First-principles data

Calculations on Ca_i in diamond cubic elemental silicon (space group No. 227) (charge +1, spin 1/2, about C3v symmetry, nucleus: Si with 4 Si at 2.36 Å, 7.07 Å from the atom with the most spin, mean of 3 alike) with hybrid DFT (HSE06) (remark: probably depends on the cell's size) yield a Voronoi spin population of the atom of 0.002 electrons and a PAW-sphere s spin population of the atom of 0.002 electrons.

Calculations on Fe_i in m-hafnium(IV) oxide (charge +1, spin 3/2, about Ci symmetry, nucleus: Fe with 4 O at 2.01 to 2.04 Å and 2 Hf at 2.48 Å, part of the defect and with the most spin) with DD-PBE0 on HSE06 geometries yield a Voronoi spin population of the atom of 2.919 electrons.

With DD-PBE0 on HSE06 geometries, we obtain for the (Ga_Si + P_Si) complex in alpha-quartz silicon(IV) oxide (charge -1, spin 1/2, about C1 symmetry, nucleus: Si with 4 O at 1.61 to 1.62 Å, 3.03 Å from the atom with the most spin) (remark: this charge is never the stable one) a Voronoi spin population of the atom of 0.003 electrons.

With PBEsol on HSE06 geometries, we obtain for Cu on Hf's site in HfZrO4 (space group Pc) (polar orthorhombic phase, Hf and Zr in alternate (001) planes, charge +2, spin 3/2, about C1 symmetry, nucleus: Zr with 7 O at 2.02 to 2.27 Å, 4.8 Å from the atom with the most spin) (remark: a lower, rearranged state exists) a Voronoi spin population of the atom of -0.012 electrons.

With DD-PBE0 on HSE06 geometries, we obtain for P_Si in beta-trisilicon tetranitride (charge -2, spin 1/2, about C1 symmetry, nucleus: P with 2 N at 1.73 to 1.76 Å, part of the defect and with the most spin) (remark: this charge is never the stable one) a Voronoi spin population of the atom of 0.574 electrons.

With DD-PBE0 on HSE06 geometries, we obtain for Co_Ga in β-gallium sesquioxide (charge -1, spin 3/2, on the Ga site with 6 O at a mean 2.00 Å, about Cs symmetry, nucleus: Co with 6 O at 2.00 to 2.18 Å, part of the defect and with the most spin) a Voronoi spin population of the atom of 2.745 electrons.

With r2SCAN on HSE06 geometries, we obtain for the (Ti_In + V_In) complex in bixbyite diindium trioxide (charge -1, spin 1/2, on the In site with 6 O at a mean 2.18 Å and the In site with 6 O at a mean 2.19 Å, about C1 symmetry, nucleus: In with 6 O at 2.13 to 2.23 Å, 4.7 Å from the atom with the most spin) (remark: this charge is never the stable one) a Voronoi spin population of the atom of 0.000 electrons.

With PBEsol on HSE06 geometries, we obtain for the (As_Si + O_C) complex in 4H-carborundum (space group No. 186) (4H polytype, charge +2, spin 1/2, on the hexagonal site of C and the quasi-cubic site of Si, about Cs symmetry, nucleus: Si with 4 C at 1.86 to 1.89 Å, 2.97 Å from the atom with the most spin, mean of 2 alike) a Voronoi spin population of the atom of 0.025 electrons.

Calculations on P_Si in sinoite (disilicon dinitride oxide) (charge -2, spin 1/2, about C1 symmetry, nucleus: P with 1 O at 1.63 Å and 1 N at 1.76 Å, part of the defect and with the most spin) with DD-PBE0 on HSE06 geometries (remark: this charge is never the stable one) yield a Voronoi spin population of the atom of 0.665 electrons.

Calculations on Al_La in A-type lanthanum sesquioxide (charge +1, spin 1/2, about Cs symmetry, nucleus: La with 7 O at 2.32 to 2.67 Å, 2.67 Å from the atom with the most spin) with PBEsol on HSE06 geometries yield a Voronoi spin population of the atom of 0.011 electrons.

With DD-PBE0 on HSE06 geometries, we obtain for V_P in zinc-blende indium monophosphide (charge +2, spin 1/2, about C3v symmetry, nucleus: In with 4 P at 2.55 to 2.59 Å, 3.99 Å from the atom with the most spin, mean of 3 alike) (remark: this charge is never the stable one) a Voronoi spin population of the atom of 0.004 electrons.

Calculations on a vacancy of O next to a vacancy of Zr in monoclinic ZrO2 (space group P21/c) (charge -3, spin 1/2, on the O site with 3 Zr at a mean 2.09 Å, about C1 symmetry, nucleus: Zr with 6 O at 2.04 to 2.26 Å, with the most spin) with r2SCAN on HSE06 geometries yield a Voronoi spin population of the atom of 0.391 electrons.

Calculations on H_i in hafnium(IV) silicate (space group No. 141) (charge 0, spin 1/2, about C2 symmetry, nucleus: Hf with 8 O at 2.11 to 2.26 Å, 4.14 Å from the atom with the most spin, mean of 2 alike) with DD-PBE0 on HSE06 geometries (remark: this charge is never the stable one) yield a Voronoi spin population of the atom of 0.007 electrons.

With PBEsol on HSE06 geometries, we obtain for a vacancy of Y in cubic Y2O3 (space group Ia-3) (charge +1, spin 1, on the Y site with 6 O at a mean 2.28 Å, about C1 symmetry, nucleus: Y with 6 O at 2.21 to 2.33 Å, 2.28 Å from the atom with the most spin) (remark: the state is in doubt) a Voronoi spin population of the atom of -0.010 electrons.

Calculations on the (P_Si + V_Si) complex in zinc-blende Si0.5Ge0.5 (an ordered alloy, charge 0, spin 1/2, about C1 symmetry, nucleus: Ge with 3 Si at 2.42 to 2.50 Å, 3.64 Å from the atom with the most spin) with r2SCAN on HSE06 geometries (remark: the ground state is unsure) yield a Voronoi spin population of the atom of 0.055 electrons.

With PBEsol on HSE06 geometries, we obtain for Cr on Ga's site in InGaZnO4 (space group P2/m) (Ga and Zn ordered in rows, charge +2, spin 1/2, about Cs symmetry, nucleus: In with 6 O at 2.13 to 2.27 Å, 3.61 Å from the atom with the most spin, mean of 2 alike) a Voronoi spin population of the atom of 0.005 electrons.

Calculations on the (O_N + V_N) complex in w-aluminium nitride (charge -1, spin 1/2, about Cs symmetry, nucleus: Al with 4 N at 1.88 to 1.91 Å, 3.44 Å from the atom with the most spin, mean of 2 alike) with hybrid DFT (HSE06) yield a Voronoi spin population of the atom of 0.006 electrons, a PAW-sphere s spin population of the atom of 0.002 electrons and a l = 1 component of the spin population in the atom's PAW sphere of 0.002 electrons.